Calculated properties

Compound  Case  Functional  Remark  ¹⁷O quadrupolar coupling constant C_Q [MHz]
amorphous InGaZnO4 generated with a cooling rate of 3 K/ps  O atom (bonded to 2 In and 1 Zn; 3.53 Å from the defect) at an O vacancy (charge 0; the missing O was bonded to 1 In, 1 Ga and 2 Zn; nearest metals Zn at 1.7 Å, Ga at 1.8 Å, Zn at 2.3 Å, In at 2.4 Å and Zn at 2.9 Å)  LAK on r²SCAN geometries  such values missed their lab check; a learned potential made the glass  3.70